DFT results

[DFT (PBEsol)] ordered MgAl0.5Ga1.5Te4 (C2): harmonic mean of the directional hole effective masses = 0.317 mₑ, mixing energy relative to MgGa2Te4 and MgAl2Te4 in the I-4 structure = 1.403 meV per atom
[hybrid DFT (HSE06)] ordered Cs0.5K0.5MgAs (P4mm): harmonic mean of the directional hole effective masses = 0.606 mₑ, G_Hill = 14.60 GPa, VRH Young's modulus = 35.14 GPa, elastic constant C11 = 63.17 GPa, elastic constant C12 = 6.65 GPa, elastic constant C13 = 10.80 GPa
[DFT (r2SCAN)] Cd3Mg3Se5Te (Cm) (remark: doubtful): harmonic mean of the directional hole effective masses = 0.440 mₑ
[hybrid DFT (HSE06)] BeZnS2 (Cm): harmonic mean of the directional hole effective masses = 0.470 mₑ
[r2SCAN+D3(BJ)] Bi2In2Ga2Se9 (C2/m): harmonic mean of the directional hole effective masses = 0.489 mₑ
[rVV10] Bi2Te3 (R3m), sheet, 1 layer: harmonic mean of the directional hole effective masses = 0.555 mₑ
[DFT (r2SCAN)] CaZnAsH (R-3m): harmonic mean of the directional hole effective masses = 0.243 mₑ
[hybrid DFT (HSE06)] LaAuS2 (C2/m) (remark: doubtful): harmonic mean of the directional hole effective masses = 0.711 mₑ
[DFT (PBEsol)] BaBi2O6 (P-31m) (remark: doubtful): harmonic mean of the directional hole effective masses = 4.024 mₑ
[r2SCAN+D3(BJ)] ordered Al0.5In0.25Ga0.25Te0.5Se0.5 (Pm): harmonic mean of the directional hole effective masses = 0.360 mₑ, mixing energy relative to In3GaTe2Se2 and Al3GaTe2Se2 in the R3m structure = -11.12 meV per atom
[HISS] AlIn2As3 (Cmc2_1): harmonic mean of the directional hole effective masses = 0.209 mₑ, mixing energy relative to InAs and AlAs in the P63mc structure = 0.313 meV per atom
[DFT (PBEsol)] BaSr2TeS2 (Cc): harmonic mean of the directional hole effective masses = 0.481 mₑ, G_Hill = 25.32 GPa, VRH Young's modulus = 63.40 GPa, max. Γ phonon freq. (computed cell) = 231.1 cm-1, mixing energy relative to BaSr2S3 and BaSr2Te3 in the C2/c structure = 45.23 meV per atom, ν (Hill average) = 0.252
[r2SCAN+rVV10] ordered PdGeS2Te0.5Se0.5 (Cm): harmonic mean of the directional hole effective masses = 0.971 mₑ, mixing energy relative to PdGeS2Se and PdGeS2Te in the C2/m structure = 2.354 meV per atom
[DFT-LDA] ZrBrCl (P2_1/m), atomically thin sheet, 2-layer: harmonic mean of the directional hole effective masses = 0.793 mₑ
[PBEsol+D3] LiSrBi (P4/nmm): harmonic mean of the directional hole effective masses = 0.159 mₑ
[DFT-LDA] Al2S2Se (I4_1md): harmonic mean of the directional hole effective masses = 1.764 mₑ
[r2SCAN+D3(BJ)] HfTeSe4 (P2/m), sheet, 4 layers (remark: doubtful): harmonic mean of the directional hole effective masses = 0.270 mₑ
[DFT (PBEsol)] K2NiTe2 (C2/m) (remark: doubtful: the gap is so narrow that the bands may be inverted): harmonic mean of the directional hole effective masses = 2.263 mₑ
[DFT (r2SCAN)] ThZrTiO6 (Cm): harmonic mean of the directional hole effective masses = 1.588 mₑ, max. Γ phonon freq. (computed cell) = 744.0 cm-1, mixing energy relative to ThTi2O6 and ThZr2O6 in the C2/m structure = 12.95 meV per atom
[EV93] ordered Mg0.1Zn0.4Cd0.1Hg0.4Se0.4Te0.6 (P1): harmonic mean of the directional hole effective masses = 0.248 mₑ
[r2SCAN+rVV10+SOC] MgPb2SSe2 (P3m1): harmonic mean of the directional hole effective masses = 0.174 mₑ
[r2SCAN+D3(BJ)] Hf2ZrSnS8 (C2/m), sheet, 3 layers: harmonic mean of the directional hole effective masses = 2.402 mₑ
[HISS] Ca6S5 (C2/m) (remark: doubtful): harmonic mean of the directional hole effective masses = 1.964 mₑ
[r2SCAN+rVV10] Cs2PdTe2 (Immm): harmonic mean of the directional hole effective masses = 0.733 mₑ
[DFT-LDA] ordered AlP0.5As0.5 (P2_1/m): harmonic mean of the directional hole effective masses = 0.256 mₑ
[r2SCAN+D3(BJ)] TiGeTe6 (C2/m), atomically thin sheet, 2-layer: harmonic mean of the directional hole effective masses = 0.163 mₑ
[r2SCAN+D3(BJ)] SbSeS (Cm): harmonic mean of the directional hole effective masses = 0.344 mₑ, mixing energy relative to SbSe2 and SbS2 in the C2/m structure = 8.885 meV per atom
[DFT-LDA] Li2CdSiTe2Se2 (C2): harmonic mean of the directional hole effective masses = 1.192 mₑ, G_Hill = 13.20 GPa, VRH Young's modulus = 35.40 GPa, max. Γ phonon freq. (computed cell) = 428.4 cm-1, mixing energy relative to Li2CdSiSe4 and Li2CdSiTe4 in the I-42m structure = 2.633 meV per atom, ν (Hill average) = 0.341
[HLE16] InGaSe2 (P-1): harmonic mean of the directional hole effective masses = 0.420 mₑ
[SOGGA11] In2Sb4S8ClF (Cm): harmonic mean of the directional hole effective masses = 1.119 mₑ
[TASK] ordered Cs0.5Na2Li0.5Bi (P3m1): harmonic mean of the directional hole effective masses = 0.781 mₑ
[DFT-LDA] CdI2-type SiS2: harmonic mean of the directional hole effective masses = 0.469 mₑ